First-principles data

Compound, Symmetry, Case, Method, Remark, Result
Al₃Os, P4₂/mnm, -, r2SCAN, -, density ρ 6.40 g cm⁻³; formation energy with respect to competing phases 64 meV per atom; atomization energy per atom 5.18 eV per atom
SnAc₂Te, R-3m, -, r2SCAN, -, V/N 40 Å3/atom
AlIrLa, Pnma, (101) slab, PBE, -, E_vac − E_F 2.8 eV
MoLuO₄Cl, P-1, -, r2SCAN, -, enthalpy of formation -2.7 eV per atom
InHoCl₆, F222, (110) slab, r²SCAN+rVV10, -, CO adsorption energy with the functional used in this calculation -0.71 eV
TaHf, Cmme, -, r²SCAN+rVV10, -, enthalpy of formation 0.1 eV per atom
PtBaAs, P-6m2, (11-20) slab, r2SCAN, -, E_vac − E_F 3.2 eV
ZrBi, Cmcm, (010) surface, r2SCAN, -, E_vac − E_F 4.3 eV
PaLuO₄, P4/mmm, -, r2SCAN, without LO-TO splitting, ω_max(Γ) 636 cm-1
Ni₃MgTb₃Li, Cm, -, r2SCAN, -, V/N 21 Å3/atom
"silicon–germanium with 5% germanium content, grown at 700 °C and doped with gallium to 10^15.4 atoms/cm³", -, -, VASP (PBEsol with hybrid band edges), an upper limit, log10 of the compensating charge concentration in cm⁻³ 12
RbKAl2Si2, Pmma, (001) surface, r2SCAN, -, E_vac − E_F 1.4 eV
"model 667674 of an alpha-quartz SiO₂ cell with 1 carbon, 2 oxygen and 1 hydrogen atoms introduced, 1 silicon taken out and a total charge of +1", -, -, r2SCAN, -, E − E_initial -1.70 eV
CsSbSe₂, P2₁/c, -, HSE06, -, calculated VBM–CBM gap 1.9 eV
Al₄BaNaO₆N, F-43m, -, r2SCAN, -, enthalpy of formation -2.9 eV per atom
La3PbO, Pm-3m, (111) surface, r2SCAN, -, surface formation energy 0.9 J m-2